Simulation summary

Co4Pt5Zn (space group P4/mmm), (110) surface, 5.7 Å film by DFT (PBEsol) → vacuum work function 5.2 eV
Hf2ZrTiSe8 (space group P1) by rVV10 (remark: doubtful: it relaxed to a cell whose proportions differ from the given one's by over 8%) → electronic DOS in a window of about ±0.4 eV centered on the Fermi energy 0.220 states/eV per atom
MgO8Ta2Zr (space group P2, No. 3), neutral missing Ta atom (VTa) (site 1 of 2), 24-atom supercell, referenced to the pure elements by DFT (r2SCAN) → defect formation enthalpy ΔH_f 18.5 eV
As4CdGeIn2 (space group I-42m, No. 121) by DFT (r2SCAN) → heat of formation -0.3 eV atom⁻¹